Computed values

1. glassy Al42.86N14.29O42.86, holes trapped by the film itself: HSE06 (remark: this method failed its lab check in oxides; a learned potential made the glass) standard deviation of the (+2/+1) charge transition level above the VBM across sites 0.56 eV, standard deviation of the (+1/0) charge transition level above the VBM across sites 0.38 eV, standard deviation of the (+2/0) charge transition level above the VBM across sites 0.41 eV
2. glassy O71.43Ta28.57, silicon substitutional on oxygen: HSE06 (remark: this method failed its lab check; a learned potential made the glass) standard deviation of the (+2/+1) charge transition level above the VBM across sites 0.12 eV, standard deviation of the (+1/0) charge transition level above the VBM across sites 0.34 eV, standard deviation of the (0/-1) charge transition level above the VBM across sites 0.20 eV, standard deviation of the (-1/-2) charge transition level above the VBM across sites 0.24 eV, standard deviation of the (+2/0) charge transition level above the VBM across sites 0.18 eV, standard deviation of the (0/-2) charge transition level above the VBM across sites 0.13 eV